When SrAl₁₂O₁₉ (P6₃mc, #186) is calculated with DFT (r2SCAN), the highest polar longitudinal optical phonon frequency is 914 1/cm.

We ran r2SCAN+U and HSE06 on MgMn₂Ge₄O₁₂ (C2, #5) and found that its highest polar longitudinal optical phonon frequency is 963 1/cm.

When chalcopyrite LiGaTe₂ is calculated with r2SCAN and r2SCAN+rVV10, the highest polar longitudinal optical phonon frequency is 345 1/cm.

When Pr₃Si₂O₇Cl₃ (P2₁, #4) is calculated with DFT (r2SCAN), the highest polar longitudinal optical phonon frequency is 1087 1/cm.

When Li₃AuS₂ (Ibam, #72) is calculated with DFT (r2SCAN), the highest polar longitudinal optical phonon frequency is 428 1/cm.

When MnSO₄·H₂O (C2/c, #15) is calculated with r2SCAN+U and HSE06, the highest polar longitudinal optical phonon frequency is 3426 1/cm.

We ran r2SCAN+U and HSE06 on Ba₂LaFeO₆ (Fm-3m, #225) and found that its highest polar longitudinal optical phonon frequency is 663 1/cm.

We ran DFT (r2SCAN) on TlCd(NO2)3 (R3) and found that its highest polar longitudinal optical phonon frequency is 1383 1/cm.

When Zn(NH₃)CO₃ (Pna2₁, #33) is calculated with r2SCAN and r2SCAN+rVV10, the highest polar longitudinal optical phonon frequency is 3499 1/cm.

We ran r2SCAN and HSE06 on AgCuF₆ (P312, #149) and found that its highest polar longitudinal optical phonon frequency is 595 1/cm.

When SrSnO₃ (R-3c, #167) is calculated with DFT (r2SCAN) (remark: has imaginary modes), the highest polar longitudinal optical phonon frequency is 745 1/cm.

When Cu₂SiSe₃ (Cmc2₁, #36) is calculated with DFT (r2SCAN), the highest polar longitudinal optical phonon frequency is 444 1/cm.

We ran r2SCAN and HSE06 on MnSc₂S₄ (C2/m, #12) and found that its highest polar longitudinal optical phonon frequency is 415 1/cm.

When SrFeSbO5 (C2/c) is calculated with r2SCAN+U and HSE06, the highest polar longitudinal optical phonon frequency is 812 1/cm.

We ran r2SCAN+U and HSE06 on FeOF (Pmn2₁, #31) and found that its highest polar longitudinal optical phonon frequency is 771 1/cm.

We ran DFT (PBEsol) on SrGd₂O₄ (Pnma, #62) and found that its highest polar longitudinal optical phonon frequency is 595 1/cm.

We ran r2SCAN+rVV10 and PBEsol+U on Zn₄MnTe₄Se (I-4, #82) and found that its highest polar longitudinal optical phonon frequency is 220 1/cm.

When Ge₂SiO₆ (C2/c, #15) is calculated with DFT (r2SCAN), the highest polar longitudinal optical phonon frequency is 1094 1/cm.

When 2H-CrS₂ is calculated with r2SCAN+rVV10 and PBEsol+U, the highest polar longitudinal optical phonon frequency is 460 1/cm.

When Gd₂Hf₂O₇ (Fd-3m, #227) is calculated with r2SCAN and HSE06, the highest polar longitudinal optical phonon frequency is 681 1/cm.

When NaNpO₂(CO₃) (Pmn2₁, #31) is calculated with r2SCAN and HSE06, the highest polar longitudinal optical phonon frequency is 1616 1/cm.

We ran r2SCAN and r2SCAN+rVV10 on InTeBr (P2₁/c, #14) and found that its highest polar longitudinal optical phonon frequency is 224 1/cm.

We ran DFT (r2SCAN) on sarcopside-type Mg₃(PO₄)₂ and found that its highest polar longitudinal optical phonon frequency is 1187 1/cm.

When NaTi2(PO4)3 (R-3c) is calculated with DFT (r2SCAN), the highest polar longitudinal optical phonon frequency is 1247 1/cm.

When NiS₃O₉ (Cc, #9) is calculated with r2SCAN+U and HSE06, the highest polar longitudinal optical phonon frequency is 1380 1/cm.

When Cr₂VS₄ (C2/m, #12) is calculated with r2SCAN and HSE06, the highest polar longitudinal optical phonon frequency is 402 1/cm.

When Na₂MgSi₅O₁₂ (P2/c, #13) is calculated with DFT (r2SCAN), the highest polar longitudinal optical phonon frequency is 1193 1/cm.

When Cs₂PdH₄ (P4₂/mnm, #136) is calculated with r2SCAN and r2SCAN+rVV10, the highest polar longitudinal optical phonon frequency is 1564 1/cm.

We ran r2SCAN and HSE06 on CuSiF₆ (P-1, #2) and found that its highest polar longitudinal optical phonon frequency is 910 1/cm.

When SiS2-type BeBr₂ is calculated with r2SCAN and r2SCAN+rVV10, the highest polar longitudinal optical phonon frequency is 561 1/cm.

We ran r2SCAN and r2SCAN+rVV10 on delta-GaSe (P63mc) and found that its highest polar longitudinal optical phonon frequency is 310 1/cm.

We ran DFT (r2SCAN) on ZnGa₂Se₃S (P1, #1) and found that its highest polar longitudinal optical phonon frequency is 361 1/cm.